Simulation summary

Q: What does MACE-MPA-0 (machine-learned potential) give for Pb3S2Br2 [C2/m]?
A: The lowest zone-center optical phonon frequency (negative if imaginary) is 23.41 cm^-1.

Task: estimate the PET-OMat-S (machine-learned potential) result for CeFeSi [P4/nmm] (+2.25% biaxial strain in the (001) plane).
Answer: volume per atom 19 Å³ per atom

Q: What does DFT-HSE06 give for Nb2PtCo3 [R-3m] (uniaxial [1-100] strain of +2%)?
A: The calculated band gap is 0.0 eV.

Task: estimate the DFT-PBEsol result for TlPtBiO6 [P312].
Answer: E_f -0.8 eV atom⁻¹

Task: estimate the DFT-PBEsol result for SrCu2SiS4 [P-421m].
Answer: E_f -0.6 eV atom⁻¹

Task: estimate the DFT-PBEsol result for ordered Ba1.5Ca0.5GeO4 [P-3m1].
Answer: B_0 82 GPa

Task: estimate the DFT-HSE06 result for FeCoMn [Pnma] (-1% uniaxial strain along [010]).
Answer: calculated band gap 0.0 eV

Task: estimate the DFT-PBEsol result for Co3Ni2 [P4/mmm].
Answer: lowest zone-center optical phonon frequency (negative if imaginary) 76.97 cm^-1

Q: What does evGW@r²SCAN give for 4H-GeC (uniaxial [0001] strain of -1.5%)?
A: The calculated band gap is 3.0 eV.

Task: estimate the DFT-HSE06 result for CsZnP [P-6m2] (under uniaxial strain of -2.4% in the [1-100] direction, other dimensions fixed).
Answer: calculated band gap 1.4 eV

Task: estimate the AM05 result for CoNiAl2 [Fm-3m] (remark: without LO-TO splitting).
Answer: top zone-centre optical mode 367 cm^-1

Q: What does HSE06@PBE give for Sr3Ta2O8 [R-3m] (under uniaxial strain of +2% in the [1-100] direction, other dimensions fixed)?
A: The calculated band gap is 5.7 eV.

Q: What does WC give for RbTlZn2Sb2 [P-3m1]?
A: The calculated smallest direct gap is 0.288 eV.

Task: estimate the DFT-r2SCAN result for CrFe2Al [F-43m].
Answer: ρ_calc 6.257 g/cm³, average nearest-neighbor distance 2.542 Å, unit cell dimension a 5.871 Å and ⟨d⟩ from the Cr site to its 8 NNs 2.542 Å

Q: What does DFT-PBEsol give for In2AlAs3 [I4/mmm]?
A: The B_0 is 76 GPa.

Q: What does MS1 give for Mg3CdHf4Pt6 [Pm] (remark: doubtful: it includes the strain energy of another functional's geometry)?
A: The E_f is -0.9 eV atom⁻¹.